[r2SCAN] Cr2GeC MAX phase, (20-21) facet: surface energy per unit area = 1.68 J m⁻²
[r2SCAN] ordered W0.5Mo0.5O3 [No. 4]: D_calc = 5.84 g/cm^3, energy above the lowest-energy combination of other phases = 1 meV/atom, crystal binding energy relative to isolated atoms = 6.02 eV/atom
[r2SCAN] Co5Ge [No. 12], (0 0 1) facet: work function Φ = 4.71 eV
[r2SCAN] K2CuNbO3Te [P4/nmm]: volume per atom = 17.8 Å3/atom
[r2SCAN] TiCrNaO4 [No. 14]: theoretical band gap = 1.79 eV
[r2SCAN] HfZr2TaC2N2 [Cmmm]: theoretical band gap = 0.00 eV
[r²SCAN+rVV10] Ca6Bi2S3 [C2/m]: D_calc = 3.80 g/cm^3, energy above the lowest-energy combination of other phases = 176 meV/atom, crystal binding energy relative to isolated atoms = 4.17 eV/atom, N(EF) = 0.05 per eV per atom
[PBEsol] W4VGe2Si [No. 140]: D_calc = 13.99 g/cm^3, energy above the lowest-energy combination of other phases = 45 meV/atom, N(EF) = 0.49 per eV per atom
[r²SCAN+rVV10] BaSi2 [No. 227]: G = 21 GPa, E-modulus = 54 GPa
[PBEsol] Sn2Hf3B4 [No. 187]: incompressibility = 156 GPa
[HSE06] RbK2In3O6 [P-3m1]: theoretical smallest valence-to-conduction band separation at the same k-point = 3.78 eV, theoretical Eg^SOC = 3.69 eV
[r2SCAN] GaMg2Sr2LiN4 [No. 12]: formation energy from the elements = -0.79 eV/atom